Computed values

1. BaSe$_2$S (P$\bar{4}$2$_1$m), (100) surface, film thickness 3.5 Å: r²SCAN ionization potential 4.40 eV
2. Al$_4$PAs$_2$Sb (I$\bar{4}$2m), (100) surface, film thickness 14.4 Å: PBEsol+D3(BJ) ionization potential 5.05 eV
3. titanium tin platinum selenide (TiSnPtSe$_6$) (P312), atomically thin sheet, 4-layer: HSE06 ionization potential 6.16 eV
4. Al4NP3 (R3m), (11-20) surface, 5.5 Å film: BEEF-vdW ionization potential 5.67 eV
5. AlBAs$_2$ (P$\bar{4}$m2), (100) surface, film thickness 12.8 Å: r2SCAN+D3(BJ)-ATM ionization potential 4.81 eV
6. potassium indium sulfide (KInS) (Cmcm), (001) surface, film thickness 15.0 Å: PBEsol ionization potential 3.67 eV
7. ordered Sn$_{0.8}$Ge$_{0.2}$Se$_2$ (C2/m), atomically thin sheet, 2-layer: HSE06+D3 ionization potential 6.43 eV
8. Ge$_3$N$_4$ (trigermanium tetranitride), film with its surfaces parallel to the (0001) planes, ca. 8 Å thick, outermost nitrogen exchanged for phosphorus: HSE06 ionization potential 6.54 eV
9. SnGeSSe (P2$_1$/m), atomically thin sheet, 2-layer: rev-vdW-DF2 ionization potential 4.88 eV
10. ordered In$_{0.5}$Ga$_{0.5}$S (P6$_3$mc), atomically thin sheet, 1L: rev-vdW-DF2 (remark: doubtful) ionization potential 6.73 eV
11. ordered Zr$_{0.5}$Ti$_{0.5}$O$_2$ (P$\bar{4}$2$_1$m), (100) surface, film thickness 4.7 Å: HSE06 ionization potential 8.84 eV
12. KScS2 (R-3m), (11-20) surface, 7.6 Å film: HISS ionization potential 5.66 eV
13. HoVO4 (I41/a), (001) surface, 5.5 Å film: PBEsol ionization potential 6.52 eV
14. lanthanum nickel oxide (La$_2$Ni$_2$O$_5$) (P4$_2$/m), (101) surface, film thickness 8.3 Å: HISS+SOC ionization potential 6.05 eV
15. trirutile-type nickel tantalate, (100) surface, film thickness 4.7 Å: r²SCAN ionization potential 7.27 eV
16. lithium tantalum oxide (Li$_2$TaO$_3$) (C2/m), (010) surface, film thickness 8.8 Å: LAK ionization potential 4.16 eV
17. EuOF (europium oxide fluoride) (R$\bar{3}$m), (0001) surface, film thickness 12.8 Å: r²SCAN ionization potential 6.05 eV
18. europium cadmium antimonide (EuCd$_2$Sb$_2$) (P$\bar{3}$m1), (10$\bar{1}$1) surface, film thickness 10.7 Å: r²SCAN ionization potential 3.51 eV
19. Cs2LaAgI6, (10-10) film, about 7 Å thick: SG4 ionization potential 4.92 eV
20. NaGaO$_2$ (sodium metagallate), film with its surfaces parallel to the (010) planes, ca. 7 Å thick, outermost sodium exchanged for potassium: PBEsol ionization potential 4.92 eV
21. strontium calcium telluride (SrCa$_2$Te$_3$) (Immm), (010) surface, film thickness 16.1 Å: PBEsol ionization potential 4.56 eV
22. CsKNaP (P-3m1), (10-10) surface, 9.0 Å film: PBEsol ionization potential 1.93 eV
23. CdSn$_2$O$_2$Br$_2$ (C2/m), atomically thin sheet, 3-layer: r2SCAN-L ionization potential 5.80 eV
24. Hf$_2$PtSe$_3$Te$_3$, atomically thin sheet: WC ionization potential 4.97 eV
25. barium cadmium oxide (BaCdO$_2$) (Pnma), (001) surface, film thickness 17.9 Å: r2SCAN-L ionization potential 5.20 eV
26. BaO (baria) (P6$_3$/mmc), (10$\bar{1}$0) surface, film thickness 7.8 Å: HSEsol ionization potential 3.59 eV [measured: BaO (Fm-3m): ionisation energy 5 eV (photoemission threshold)]
27. HfTiSnS6, neutral Ti vacancy in a sheet, 36-atom host supercell: r²SCAN ionization potential 6.57 eV
28. Rb2KAs (P63/mmc), (11-20) surface, 14.6 Å film: rMS-RPBEl ionization potential 2.22 eV
29. magnesium cadmium zinc selenide (MgCdZnSe$_3$) (Imm2), (010) surface, film thickness 4.2 Å: SCAN+rVV10 ionization potential 6.18 eV
30. cesium terbium sulfide (CsTbS$_2$) (R$\bar{3}$m), (11$\bar{2}$0) surface, film thickness 6.1 Å: PBEsol ionization potential 3.11 eV
31. ordered AlP$_{0.5}$Sb$_{0.5}$ (Pmc2$_1$), (010) surface, film thickness 14.2 Å: SCAN+rVV10 ionization potential 4.83 eV
32. ordered AlAs$_{0.5}$Sb$_{0.5}$ (Pmc2$_1$), (010) surface, film thickness 21.7 Å: HSE06 ionization potential 5.21 eV